| compound | symmetry | case | functional | remark | result |
|---|---|---|---|---|---|
| Nb(CH₃O)* + H* → Nb* + CH₃OH* step on the Si-terminated (101̄2) facet of NbSi₂ | - | - | harmonic transition-state theory on RPBE//rev-vdW-DF2 | the surface itself rearranges; a much lower path may exist | log10 of the reverse rate constant in s⁻¹ at 300 °C, per site at unit coverages 8.6 |
| amorphous In-Ga-Zn oxide (In:Ga:Zn = 2:1:1) | - | O atom (bonded to 1 In, 1 Ga and 1 Zn; 3.92 Å from the defect) at an O vacancy (charge 0; the missing O was bonded to 3 In and 1 Ga; nearest metals In at 1.5 Å, In at 1.9 Å, Ga at 2.4 Å, In at 2.8 Å and Zn at 3.2 Å) | r²SCAN | not checked against measurements; a learned potential made the glass; includes a lasting rearrangement of the glass; with the core hole its sign may differ | O 1s BE shift (initial state only) vs. mean O BE of the defect-free film 0.13 eV; initial-state O 1s core-level binding energy shift relative to the same atom in the defect-free structure 0.07 eV |
| CuZrGeAs | P4/nmm, tetragonal | at the r2SCAN equilibrium geometry | LAK | - | a-axis ρ₀λ figure of merit in the constant-mean-free-path approximation 29.2 ×10⁻¹⁶ Ω m²; ρλ along the c axis at constant λ 83.3 ×10⁻¹⁶ Ω m²; resistivity-mean free path product ρλ in the constant-λ approximation (from the orientationally averaged conductivity) 37.3 ×10⁻¹⁶ Ω m² |
| InGaZnO₄ with an amorphous structure | - | In atom (with a share of the trapped electrons; neighbours O at 2.08, 2.18, 2.21 and 2.27 Å; nearest metal Zn at 3.02 Å; 1.75 Å from the defect) at an O vacancy (charge 0; the missing O was bonded to 3 In; nearest metals In at 1.7 Å, In at 1.8 Å, In at 2.1 Å, Zn at 3.1 Å and In at 3.2 Å) | r2SCAN ΔSCF | not checked against measurements; a learned potential made the glass | In 3d BE shift vs. mean In BE of the defect-free film -0.39 eV |
| a-In–Ga–Zn–O with cation ratio In:Ga:Zn = 2:2:1 | - | O atom (bonded to 1 In and 2 Ga; 3.50 Å from the defect) at interstitial H (charge +1; as a hydroxyl; nearest metals Ga at 2.3 Å, Zn at 2.6 Å, Ga at 2.9 Å, In at 3.1 Å and Ga at 3.2 Å) | HSE06 on r2SCAN geometries | such values missed their lab check; a learned potential made the glass; includes a lasting rearrangement of the glass | ¹⁷O NMR quadrupolar coupling parameter C_Q 5.95 MHz |
| clean (0001) surface of ruthenium | - | reaction C2F3O2* → CF3* + CO2 at a full inhibitor layer of CF3COOH (bound by CF3COOH → C2O2F3* + ½ H2; 6.3 per nm²), lateral cell area: 1.57 nm² | transition-state theory on rev-vdW-DF2//r2SCAN+rVV10 | r2SCAN+rVV10 missed its lab check on layers' densities and losses; other bonds change too; with estimated vibrations | Ea(forward, 250 °C) in the Arrhenius rate law 1.97 eV; lg(k_forward/s⁻¹) at 250 °C -5.8; decadic logarithm of the reverse reaction rate constant, k in s⁻¹, at 250 °C 8.3 |
| gallium nitride | - | point defect Feᵢ, charge +1, spin 3/2, about C3v symmetry, nucleus: Ga with 4 N at 1.86 to 2.09 Å and 1 Fe at 2.29 Å, 2.29 Å from the atom with the most spin, mean of 3 alike | r2SCAN on HSE06 geometries | the isotropic part lacks core polarization; in a test radical the isotropic part was over 25% off the all-electron value | ⁶⁹Ga isotropic hyperfine coupling -40.1 MHz; dipolar hyperfine coupling T(⁶⁹Ga) (A∥ = A_iso + 2T) 0.62 MHz |
| gas-phase oxidative addition RhCp(CO) + CH3OH → RhH(CH3O)Cp(CO) | - | - | ωB97M-V//ωB97X-D3(BJ) | - | Eckart transmission coefficient for the highest-energy transition state at 100 °C 2.2; Eckart transmission coefficient for the highest-energy transition state at 200 °C 1.7; Eckart transmission coefficient for the highest-energy transition state at 300 °C 1.4; Eckart transmission coefficient for the highest-energy transition state at 400 °C 1.3 |